r2SCAN meta-GGA predicts that monoclinic Ba$_{3}$Sr$_{3}$Sn$_{2}$Te$_{8}$ (Pm) has a mean atomic volume of 39.7 Å³ per atom. DFT-LDA predicts that a neutral missing lanthanum atom (7-fold site) in triclinic La$_{3}$InSn$_{3}$ (P$\bar{1}$) (28-atom cell, from the pure elements) (remark: doubtful: it includes the strain energy of another functional's geometry) has an E$_{form}$ of 3.16 eV. r2SCAN meta-GGA predicts that monoclinic ordered Hf$_{1.25}$Zr$_{0.75}$N (Cm) has a transverse elastic wave velocity in the polycrystal of 2.962 km/s and an elastic Debye temperature θ$_{D}$ of 391.0 K. DFT (PBEsol) gives Sn substituting for Pt in A15 Cr3Pt (Pm-3n) (12.5% Sn) a density of states within about 0.4 eV of the Fermi energy of 1.257 states/eV per atom. HSE06 hybrid DFT predicts that an antimony dopant on a tin site in trigonal SnGeSe$_{3}$ (P$\bar{3}$1m) (1 in 6) (remark: doubtful: the cells may differ in a second way, such as a distortion that only some of them made, so their differences needn't come from the stated change) has a density of states within about 0.4 eV of the Fermi energy of 0.221 states/eV per atom. r2SCAN+D3(BJ) gives a two-dimensional (2D) nanosheet of rhombohedral InGeTe$_{3}$ (R$\bar{3}$) (1 layer) (remark: doubtful) a hole effective mass (harmonic mean over directions) of 0.276 m0. DFT-LDA gives the (001) facet of monoclinic Fe$_{2}$PdNi$_{6}$ (C2/m) (7.1 Å film) an electron work function of 4.48 eV. DFT (PBEsol) predicts that monoclinic HfTi$_{3}$MoIr$_{3}$ (C2/c) has a formation energy from the elements of -0.78 eV atom⁻¹. r2SCAN meta-GGA gives Re substituting for Ir in IrGe4 (P3121) (1 in 6) a density of states within about 0.4 eV of the Fermi energy of 0.287 states/eV per atom. r2SCAN meta-GGA predicts that the (11$\bar{2}$0) facet of rhombohedral Au$_{3}$Sb$_{2}$ (R$\bar{3}$m) (5.9 Å film) has a density of states within about 0.2 eV of the Fermi energy of 0.462 states/eV per atom. DFT (PBEsol) predicts that orthorhombic Ba$_{2}$Au$_{3}$ (Cmcm) has a formation energy from the elements of -0.68 eV atom⁻¹. r2SCAN meta-GGA gives neutral tin on the silver site (site 2 of 2) in monoclinic Ag$_{2}$SnSb (P2$_{1}$/m) (32-atom cell) a density of states within about 0.4 eV of the Fermi energy of 0.363 states/eV per atom. DFT (PBEsol) predicts that orthorhombic Fe$_{6}$Ni$_{8}$AlGa (Cmmm) has a mean atomic volume of 11.0 Å³ per atom. r2SCAN meta-GGA predicts that monoclinic SrCaPd$_{2}$Ga$_{4}$Si$_{2}$ (C2) has a calculated bandgap energy of 0.00 eV. SevenNet-0 (machine-learned potential) predicts that CaCu2Zn2 (I4/mmm) (remark: without LO-TO splitting) has a maximum zone-center phonon frequency (no LO-TO splitting) of 198 cm^-1. rev-vdW-DF2 gives the (001) facet of orthorhombic Nb$_{6}$Mo$_{5}$Ru (Immm) (20.3 Å film) (remark: doubtful: it includes the strain energy of another functional's geometry) a surface energy σ of 3.03 J m-2. HSE06 hybrid DFT predicts that the (10$\bar{1}$1) facet of trigonal Ce$_{2}$N$_{2}$Se (P$\bar{3}$m1) (9.1 Å film) has an avg. NN distance r$_{NN}$ of 2.310 angstrom, a slab thickness between the outermost nuclei of 7.818 angstrom and a smallest interatomic separation of 2.026 angstrom. DFT-LDA gives a palladium dopant on an indium site in delafossite silver indium oxide (1 in 7) a total spin magnetic moment of the cell of 0.926 Bohr magnetons and a maximum atom-resolved spin moment of 0.433 Bohr magnetons. r2SCAN+D3(BJ)-ATM gives a gold dopant on a titanium site in 1T-titanium diselenide (P$\bar{3}$m1) (1 in 9) a density of states within about 0.4 eV of the Fermi energy of 0.364 states/eV per atom. HSE06+D3 predicts that a two-dimensional (2D) nanosheet of monoclinic BiAs$_{3}$S$_{6}$ (P2$_{1}$/m) (1 layer) has an E$_{vac}$ − E$_{VBM}$ of 5.71 eV. MACE-MPA-0 (machine-learned potential) gives tetragonal CoPtCu$_{2}$ (I$\bar{4}$m2) a mean atomic volume of 12.7 Å³ per atom. PBEsol+DMFT gives nitrogen replacing carbon (NC) in yttrium manganese aluminum carbide (YMn2Al2C) (P4/mmm, No. 123) (1-in-4 replacement) a largest screened d-shell local moment in the paramagnetic phase of 1.289 Bohr magnetons and a max. instantaneous d moment of 2.283 Bohr magnetons. r2SCANh gives a germanium dopant on an oxygen site (site 7 of 9) in monoclinic Ba$_{2}$V$_{3}$O$_{9}$ (P2$_{1}$) (1 in 18) (remark: doubtful) a calculated max. energy gap near E$_{F}$ of 1.371 eV, a calculated energy gap between occupied and unoccupied states of 1.255 eV, a total spin magnetic moment of the cell of 2 Bohr magnetons and a maximum atom-resolved spin moment of 1.690 Bohr magnetons. DFT (PBEsol) predicts that the (11$\bar{2}$0) facet of rhombohedral Ba$_{2}$AuP (R3m) (6.8 Å film) has a surface energy σ of 0.59 J m-2.